Q: What does optB88-vdW//rev-vdW-DF2 give for the adsorbed acetylacetonato complex Ir(C2H4)(acac) on Ir(100) (acac: acetylacetonate) (remark: the same calculation in rev-vdW-DF2 missed its lab check)?
A: The E_form using solid Ir and CH4, H2O and H2 gases as references is 4.88 eV.